First-principles data

Task: estimate the PBE+D3(BJ) result for hexagonal Nb₃S₈W (P6̄m2) (biaxially strained by +2% in the (0001) plane, cell otherwise fixed).
Answer: strain energy 10.70 meV atom⁻¹ and average in-plane stress (tensile positive) 4.798 GPa

Task: estimate the PBE result for rhombohedral AlGaIn₂O₆ (R3) (biaxial ε∥ = +2.4%, (0001) plane).
Answer: strain energy 14.27 meV atom⁻¹ and average in-plane stress (tensile positive) 8.501 GPa

Task: estimate the PBE+D3 result for orthorhombic ordered AuBr₀.₅I₀.₅ (Amm2) (biaxial ε∥ = -1%, (010) plane) (remark: doubtful: it includes the strain energy of another functional's geometry).
Answer: strain energy 2.236 meV atom⁻¹

Q: What does GFN1-xTB (tight binding) give for anatase O₂Ti (biaxially strained by -3% in the (110) plane, cell otherwise fixed)?
A: The strain energy is 17.69 meV atom⁻¹ and the average in-plane stress (tensile positive) is -9.916 GPa.

Task: estimate the PET-MAD-S 1.6 (machine-learned potential) result for L10 CuNi (P4/mmm) (under uniaxial strain of +3% in the [100] direction).
Answer: strain energy 5.092 meV atom⁻¹ and applied uniaxial stress (σ > 0 for tension) 4.672 GPa

Task: estimate the PET-MAD-S 1.6 (machine-learned potential) result for tetragonal Ta₂Zr (I4/mmm) (under uniaxial strain of -3% in the [001] direction).
Answer: strain energy 3.108 meV atom⁻¹ and applied uniaxial stress (σ > 0 for tension) -1.749 GPa

Q: What does r2SCAN give for Y2OTe2 (P-6m2) (+2% uniaxial strain along [0001], other dimensions held)?
A: The strain energy is 5.619 meV atom⁻¹ and the applied uniaxial stress (σ > 0 for tension) is 3.245 GPa.

Task: estimate the MACE-MPA-0+D3(BJ) (machine-learned potential) result for trigonal ordered Hf₀.₈Zr₀.₂Se₂ (P3̄m1) (biaxial ε∥ = +1.2%, (0001) plane).
Answer: strain energy 2.625 meV atom⁻¹ and average in-plane stress (tensile positive) 1.427 GPa

Task: estimate the GFN1-xTB (tight binding) result for monoclinic ordered Ge₀.₅Si₂.₅N₄ (Pm) (under uniaxial strain of -0.8% in the [100] direction).
Answer: strain energy 0.461 meV atom⁻¹ and applied uniaxial stress (σ > 0 for tension) -1.586 GPa

Task: estimate the PET-OMAD-S+D3(BJ) (machine-learned potential) result for Sb2Se3 (Pnma) (+2% biaxial strain in the (100) plane).
Answer: strain energy 5.434 meV atom⁻¹ and average in-plane stress (tensile positive) 1.704 GPa

Q: What does PBEsol give for tetragonal Cd₇Sn (P4/mmm) (shear strain of +3% between the [001] and [100] directions) (remark: doubtful)?
A: The strain energy is -0.656 meV atom⁻¹.

Task: estimate the LDA result for h-BN (uniaxially strained by +3% along [0001], zero transverse strain).
Answer: strain energy 0.451 meV atom⁻¹ and applied uniaxial stress (σ > 0 for tension) 0.705 GPa

Q: What does PBE+D3(BJ) give for orthorhombic CdClHgP (Pmm2) (biaxial ε∥ = -1.2%, (010) plane)?
A: The strain energy is 1.598 meV atom⁻¹ and the average in-plane stress (tensile positive) is -0.786 GPa.

Q: What does MACE-MPA-0+D3(BJ) (machine-learned potential) give for trigonal Ga₂In₂SSe₃ (P3m1) (biaxial ε∥ = +1%, (0001) plane)?
A: The strain energy is 1.687 meV atom⁻¹ and the average in-plane stress (tensile positive) is 0.984 GPa.

Q: What does MACE-MPA-0 (machine-learned potential) give for a sheet of VS2 (+1.2% biaxial strain in its plane)?
A: The strain energy is 2.225 meV atom⁻¹ and the mean in-plane stress (σxx + σyy)/2 (negative in compression) is 0.985 N/m.

Q: What does LDA give for trigonal ordered Sn₀.₅Ge₀.₅ (P3m1) (biaxial ε∥ = +2%, (0001) plane)?
A: The strain energy is 7.354 meV atom⁻¹ and the average in-plane stress (tensile positive) is 2.037 GPa.

Q: What does PW91 give for a 2D slab of Bi₂Te₃ (biaxially strained in plane by -1%)?
A: The strain energy is 1.495 meV atom⁻¹ and the mean in-plane stress (σxx + σyy)/2 (negative in compression) is -0.797 N/m.

Q: What does PBEsol give for orthorhombic In₂NP (Pmc2₁) (under uniaxial strain of -2% in the [100] direction)?
A: The strain energy is 2.901 meV atom⁻¹ and the applied uniaxial stress (σ > 0 for tension) is -2.337 GPa.

Q: What does GFN1-xTB (tight binding) give for Ir2CoNi5Si8 (Pm) (+4.5% biaxial strain in the (001) plane) (remark: doubtful: it relaxed to a cell whose proportions differ from the given one's by over 8%)?
A: The strain energy is 29.13 meV atom⁻¹ and the average in-plane stress (tensile positive) is 6.658 GPa.

Task: estimate the PBE+D3(BJ) result for As2Se3 (C2/m) (+1% uniaxial strain along [001]).
Answer: strain energy 0.322 meV atom⁻¹ and applied uniaxial stress (σ > 0 for tension) 0.483 GPa

Task: estimate the PBEsol result for rhombohedral AsGaInP (R3m) (biaxially strained by +3.6% in the (0001) plane, cell otherwise fixed).
Answer: strain energy 26.99 meV atom⁻¹ and average in-plane stress (tensile positive) 4.763 GPa

Q: What does PBE give for rhombohedral B₂InP₃ (R3) (biaxial ε∥ = +2%, (112̄0) plane)?
A: The strain energy is 6.930 meV atom⁻¹ and the average in-plane stress (tensile positive) is 3.380 GPa.

Task: estimate the PET-OMat-S (machine-learned potential) result for orthorhombic GeO₆Si₂ (C222) (under uniaxial strain of -1% in the [100] direction).
Answer: strain energy 0.535 meV atom⁻¹ and applied uniaxial stress (σ > 0 for tension) -1.156 GPa

Task: estimate the CHGNet 0.3.0 (machine-learned potential) result for MgZnTe2 (P3m1) (-2.4% biaxial strain in the (0001) plane).
Answer: strain energy 4.642 meV atom⁻¹ and average in-plane stress (tensile positive) -0.911 GPa

Q: What does SevenNet-0 (machine-learned potential) give for AlNTi₂ MAX phase (biaxial ε∥ = +0.5%, (101̄0) plane)?
A: The strain energy is 0.450 meV atom⁻¹ and the average in-plane stress (tensile positive) is 1.077 GPa.

Q: What does PBEsol give for a 2D slab of InSbTe₃ (biaxially strained in plane by -0.75%)?
A: The strain energy is 0.995 meV atom⁻¹ and the mean in-plane stress (σxx + σyy)/2 (negative in compression) is -0.581 N/m.

Q: What does SevenNet-l3i5 (machine-learned potential) give for tetragonal Co₃Ni₃Pt₂ (P4̄m2) (biaxial ε∥ = +1.6%, (001) plane)?
A: The strain energy is 5.188 meV atom⁻¹ and the average in-plane stress (tensile positive) is 4.062 GPa.

Task: estimate the PET-MAD-S 1.6 (machine-learned potential) result for monoclinic O₁₀Ta₃V (Pm) (biaxial ε∥ = -0.75%, (100) plane).
Answer: strain energy 1.979 meV atom⁻¹ and average in-plane stress (tensile positive) -3.114 GPa

Q: What does PBEsol give for tetragonal MgO₄SnZn₂ (P4̄2m) (uniaxially strained by +1.6% along [001], zero transverse strain)?
A: The strain energy is 1.178 meV atom⁻¹ and the applied uniaxial stress (σ > 0 for tension) is 2.154 GPa.

Q: What does PET-OMat-S+D3(BJ) (machine-learned potential) give for ScAl5N6 (C2/m) (+2% uniaxial strain along [010], other dimensions held)?
A: The strain energy is 5.635 meV atom⁻¹ and the applied uniaxial stress (σ > 0 for tension) is 10.08 GPa.

Q: What does LDA give for rhombohedral BrPZn₂ (R3m) (biaxial ε∥ = +2%, (0001) plane)?
A: The strain energy is 7.563 meV atom⁻¹ and the average in-plane stress (tensile positive) is 2.839 GPa.

Task: estimate the PBE result for trigonal Cd₆S₃Se₂Te (P31m) (under uniaxial strain of -3% in the [11̄00] direction).
Answer: strain energy 3.906 meV atom⁻¹ and applied uniaxial stress (σ > 0 for tension) -1.347 GPa